Calculated properties

Calculations on the neutral potassium vacancy (11-fold site) in tripotassium phosphide [P6₃/mmc] (24-atom supercell, K-rich conditions) with PET-OMat-S (machine-learned potential) yield an energy of formation of 0.5 eV.
With rev-vdW-DF2, we obtain for the neutral selenium vacancy (6-fold site) in Sb₂SeTe₂ [P1] (30-atom supercell, elemental reference states) (remark: doubtful: it includes the strain energy of another functional's geometry) an energy of formation of 1.6 eV.
Calculations on a neutral As vacancy in Ga4P2SbAs [I-4] (40-atom cell, from the pure elements) with DFT (r2SCAN) yield an energy of formation of 3.8 eV.
Calculations on the neutral tellurium vacancy (next to 3 Sb and 3 Sn) in a sheet of SnBiSbTe₄ (28-atom supercell, elemental reference states) with DFT (PBE) yield an energy of formation of 1.8 eV.
Calculations on the neutral oxygen vacancy in silver cobaltite [R3̄m] (28-atom supercell, elemental reference states) with DFT (r2SCAN) (remark: doubtful: it includes the strain energy of another functional's geometry) yield an energy of formation of 3.6 eV.
Calculations on the neutral gold vacancy (next to 7 In and 1 Sb) in Au₂In₃Sb [R3m] (+2% biaxial strain in the (0001) plane of the ordered structure, 24-atom supercell, referenced to the pure elements) with PET-MAD-S 1.6 (machine-learned potential) yield an energy of formation of 0.8 eV.
Calculations on the neutral silicon vacancy (4-fold site) in γ-trisilicon tetranitride [Fd3̄m] (28-atom supercell, Si-rich conditions) with PET-OMat-S (machine-learned potential) yield an energy of formation of 9.3 eV.
With revPBE+D3(BJ), we obtain for the neutral aluminum vacancy (next to 2 Ag and 10 Al) in AgAl₃ [Cmmm] (32-atom supercell, Ag-rich conditions) (remark: doubtful: it includes the strain energy of another functional's geometry) an energy of formation of 1.3 eV.
Calculations on a neutral Cu-on-Rh antisite in CuRh2Se4 [I41/amd] (28-atom cell, from the pure elements) with DFT (r2SCAN) (remark: doubtful: it includes the strain energy of another functional's geometry) yield an energy of formation of 1.5 eV.
With AM05, we obtain for the neutral palladium vacancy in kotulskite (palladium monotelluride) [P6₃/mmc] (32-atom supercell, Pd-rich conditions) (remark: doubtful: it includes the strain energy of another functional's geometry) an energy of formation of 0.6 eV.
Calculations on the neutral indium vacancy (6-fold site) in Ni₂In₃ [P3̄m1] (30-atom supercell, In-rich conditions) with DFT (PBE) (remark: doubtful) yield an energy of formation of 1.7 eV.
Calculations on the neutral hafnium vacancy (site 1 of 2) in Hf₄ZrN₅ [C2/m] (30-atom supercell, elemental reference states) with PET-OMat-S (machine-learned potential) yield an energy of formation of 2.0 eV.
With optB88-vdW, we obtain for a neutral aluminum antisite on the platinum site in B20 PtAl (32-atom supercell, Al-rich conditions) (remark: doubtful: it includes the strain energy of another functional's geometry) an energy of formation of -0.1 eV.
Calculations on a neutral nitrogen self-interstitial in ZrHf₂N₄ [Pm] (28-atom supercell, elemental reference states) with SevenNet-l3i5 (machine-learned potential) yield an energy of formation of 1.1 eV.
With SevenNet-l3i5 (machine-learned potential), we obtain for a neutral Ge interstitial in Ge2SiN4 [Cc] (28-atom cell, from the pure elements) an energy of formation of 8.2 eV.
Calculations on the neutral scandium vacancy (site 1 of 2) in cubic scandium(III) oxide [Ia3̄] (40-atom supercell, Sc-rich conditions) with DFT (PBE) (remark: doubtful: it includes the strain energy of another functional's geometry) yield an energy of formation of 13.6 eV.
Calculations on a neutral Rb vacancy in KRbAu2 [Fm-3m] (32-atom cell, from the pure elements) with PBE+D3 (remark: doubtful: it includes the strain energy of another functional's geometry) yield an energy of formation of 3.3 eV.
With DFT (PBEsol), we obtain for the neutral silicon vacancy (site 3 of 8) in HfTi₂WSi₈ [Pm] (24-atom supercell, elemental reference states) (remark: doubtful: it includes the strain energy of another functional's geometry) an energy of formation of 0.4 eV.
Calculations on the neutral arsenic vacancy (site 6 of 7) in Ga₆AlAs₇ [Cm] (42-atom supercell, elemental reference states) with revPBE (remark: doubtful: it includes the strain energy of another functional's geometry) yield an energy of formation of 2.4 eV.
With DFT (PBE), we obtain for a neutral titanium antisite on the tungsten site in TiWCu [P3m1] (27-atom supercell, elemental reference states) an energy of formation of -0.4 eV.
With SevenNet-l3i5 (machine-learned potential), we obtain for the neutral lead vacancy (site 1 of 2) in PbSnO₂ [Pmm2] (24-atom supercell, elemental reference states) (remark: doubtful: it includes the strain energy of another functional's geometry) an energy of formation of 2.0 eV.
With MACE-MPA-0 (machine-learned potential), we obtain for the neutral oxygen vacancy (site 3 of 5) in silicon(IV) oxide [C2] (24-atom supercell, O-rich conditions) an energy of formation of 6.1 eV.
With optB88-vdW, we obtain for a neutral oxygen self-interstitial in rutile iridium(IV) oxide (24-atom supercell, O-rich conditions) an energy of formation of 2.9 eV.
Calculations on the neutral hafnium vacancy in HfTaNbC₃ [Imm2] (30-atom supercell, elemental reference states) with DFT (r2SCAN) yield an energy of formation of 5.7 eV.